Calculations on SiO2 (space group Fd-3m) (at 1.5 GPa) with WC yield a mean electron mass of 0.59 electron masses. As measured, SiO2 (amorphous) has an electron mass of 0.5 m_e (film, tunnelling effective mass, thermally grown thin oxide, Fowler-Nordheim tunnelling).
With PBE+D3, we obtain for gamma-GaSe (under biaxial strain of +1% in the (0001) plane) a mean electron mass of 0.09 electron masses. Measurements on unstrained GaSe (phase not stated) find an electron mass of 0.5 m_e (in the basal plane).
With PBE, we obtain for CuInHfTiO6 (space group R3) (remark: doubtful) a mean electron mass of 1.94 electron masses.
With r2SCAN, we obtain for Br<sub>4</sub>KSc (space group Cmmm) (+4.5% shear, axes [001] and [100]) (remark: doubtful) a mean electron mass of 1.85 electron masses.
With r2SCAN+D3(BJ), we obtain for Ge<sub>3</sub>N<sub>8</sub>SiZn<sub>4</sub> (space group P1) (uniaxially strained by +2.4% along [010], zero transverse strain) a mean electron mass of 0.23 electron masses.
Calculations on ordered GeS<sub>0.125</sub>Se<sub>0.875</sub> (space group Cm) (uniaxial strain ε = -2.25% along [010]) with LDA yield a mean electron mass of 0.23 electron masses.
With PW91, we obtain for pyrargyrite (Ag<sub>3</sub>S<sub>3</sub>Sb) (space group R3c) (under an applied pressure of 2 GPa) a mean electron mass of 0.42 electron masses.
Calculations on InF3 (space group R-3c) with PBEsol+D3(BJ) yield a mean electron mass of 0.49 electron masses.